Computed values

tetragonal Co8Ti in I4/mmm, no. 139 | r2SCAN meta-GGA | shear modulus 86.1 GPa | Young's modulus 225 GPa | Poisson ratio 0.31 | density 8.51 g/cm³ | hydrostatic bulk modulus 195 GPa | universal anisotropy index 1.5
tetragonal ZnZrGe2 in P4/nmm, no. 129 | r2SCAN meta-GGA | shear modulus 71.5 GPa | Young's modulus 177 GPa | Poisson ratio 0.24 | density 7.28 g/cm³ | hydrostatic bulk modulus 110 GPa | universal anisotropy index 0.30
Ta5Rh4Ir in P4/mmm | r2SCAN meta-GGA | shear modulus 93.2 GPa | Young's modulus 250 GPa | Poisson ratio 0.34 | density 16 g/cm³ | hydrostatic bulk modulus 264 GPa | universal anisotropy index 1.2
monoclinic ordered Zr0.5Ti0.5Ni in P21/m, no. 11 | r2SCAN meta-GGA | shear modulus 36.2 GPa | Young's modulus 101 GPa | Poisson ratio 0.39 | density 7.08 g/cm³ | hydrostatic bulk modulus 153 GPa | universal anisotropy index 6.6
Pr2InGe2 in P4/mbm | r2SCAN meta-GGA | shear modulus 36.8 GPa | Young's modulus 93.0 GPa | Poisson ratio 0.26 | density 7.09 g/cm³ | hydrostatic bulk modulus 64.4 GPa | universal anisotropy index 0.65
hexagonal AgSrSb in P-62m, no. 189 | r2SCAN+rVV10 | shear modulus 30.2 GPa | Young's modulus 75.8 GPa | Poisson ratio 0.26 | density 6.53 g/cm³ | hydrostatic bulk modulus 51.1 GPa | universal anisotropy index 0.27
orthorhombic Zn9Cu2Sc3 in Immm, no. 71 | r2SCAN meta-GGA | shear modulus 36.5 GPa | Young's modulus 97.3 GPa | Poisson ratio 0.33 | density 6.48 g/cm³ | hydrostatic bulk modulus 96.7 GPa | universal anisotropy index 2.2
triclinic FeBaBP2O9 in P-1, no. 2 | r2SCAN+U | shear modulus 45.2 GPa | Young's modulus 117 GPa | Poisson ratio 0.29 | density 3.97 g/cm³ | hydrostatic bulk modulus 91.8 GPa | universal anisotropy index 0.71
tetragonal Ga4Pd3IrCa2 in P-4m2, no. 115 | r2SCAN meta-GGA | shear modulus 27.0 GPa | Young's modulus 74.6 GPa | Poisson ratio 0.38 | density 7.79 g/cm³ | hydrostatic bulk modulus 104 GPa | universal anisotropy index 0.41
tetragonal Nb5Ge2As in I4/mcm, no. 140 | r2SCAN meta-GGA | shear modulus 106 GPa | Young's modulus 268 GPa | Poisson ratio 0.27 | density 8.50 g/cm³ | hydrostatic bulk modulus 194 GPa | universal anisotropy index 0.06
monoclinic C3H6BiI2NS2 in C2/c, no. 15 | r2SCAN+rVV10 | shear modulus 4.8 GPa | Young's modulus 12.6 GPa | Poisson ratio 0.31 | density 3.63 g/cm³ | hydrostatic bulk modulus 10.4 GPa | universal anisotropy index 1.6
monoclinic Bi3O4Cl in C2/c, no. 15 | r2SCAN meta-GGA | shear modulus 22.4 GPa | Young's modulus 56.5 GPa | Poisson ratio 0.26 | density 7.90 g/cm³ | hydrostatic bulk modulus 39.5 GPa | universal anisotropy index 0.57
tetragonal Ga2Rh3V in P4/mmm, no. 123 | r2SCAN meta-GGA | shear modulus 96.9 GPa | Young's modulus 253 GPa | Poisson ratio 0.31 | density 10.2 g/cm³ | hydrostatic bulk modulus 216 GPa | universal anisotropy index 0.51
monoclinic Rh4Ni3Cr2 in C2/m, no. 12 | r2SCAN meta-GGA | shear modulus 112 GPa | Young's modulus 282 GPa | Poisson ratio 0.26 | density 10.1 g/cm³ | hydrostatic bulk modulus 199 GPa | universal anisotropy index 0.64
hexagonal Zn3Ag2La in P6/mmm, no. 191 | r2SCAN meta-GGA | shear modulus 37.0 GPa | Young's modulus 96.9 GPa | Poisson ratio 0.31 | density 7.95 g/cm³ | hydrostatic bulk modulus 84.6 GPa | universal anisotropy index 0.04
BaSn5Te6 in C2/m | r2SCAN+rVV10 | shear modulus 19.8 GPa | Young's modulus 51.2 GPa | Poisson ratio 0.29 | density 6.13 g/cm³ | hydrostatic bulk modulus 40.9 GPa | universal anisotropy index 7.1
C10H8CoN2O6V2 in P-1 | r2SCAN+rVV10 | shear modulus 11.4 GPa | Young's modulus 29.9 GPa | Poisson ratio 0.31 | density 2.16 g/cm³ | hydrostatic bulk modulus 20.3 GPa | universal anisotropy index 8.1
tetragonal Fe2Hf3 in P4/mmm, no. 123 | r2SCAN meta-GGA | shear modulus 68.0 GPa | Young's modulus 175 GPa | Poisson ratio 0.28 | density 12.8 g/cm³ | hydrostatic bulk modulus 135 GPa | universal anisotropy index 0.16
rhombohedral CoCaSr3O6 in R-3c, no. 167 | r2SCAN+U | shear modulus 67.4 GPa | Young's modulus 169 GPa | Poisson ratio 0.25 | density 5.06 g/cm³ | hydrostatic bulk modulus 113 GPa | universal anisotropy index 0.12
tetragonal Ir2CaSiAs in P4/nmm, no. 129 | r2SCAN meta-GGA | shear modulus 48.8 GPa | Young's modulus 133 GPa | Poisson ratio 0.36 | density 10.1 g/cm³ | hydrostatic bulk modulus 159 GPa | universal anisotropy index 0.47
SmFeGe2O7 in P21/c | r2SCAN+U | shear modulus 58.2 GPa | Young's modulus 153 GPa | Poisson ratio 0.32 | density 5.64 g/cm³ | hydrostatic bulk modulus 139 GPa | universal anisotropy index 0.74
orthorhombic Ba6As3O in Cmc21, no. 36 | r2SCAN+rVV10 | shear modulus 9.7 GPa | Young's modulus 26.2 GPa | Poisson ratio 0.34 | density 4.64 g/cm³ | hydrostatic bulk modulus 27.9 GPa | universal anisotropy index 1.0
hexagonal In3Co2Zr3 in P-62m, no. 189 | r2SCAN meta-GGA | shear modulus 64.3 GPa | Young's modulus 162 GPa | Poisson ratio 0.26 | density 8.01 g/cm³ | hydrostatic bulk modulus 114 GPa | universal anisotropy index 0.12
LaMg6Sn2 in P4/mmm | r2SCAN meta-GGA | shear modulus 24.6 GPa | Young's modulus 63.0 GPa | Poisson ratio 0.28 | density 3.87 g/cm³ | hydrostatic bulk modulus 47.7 GPa | universal anisotropy index 0.14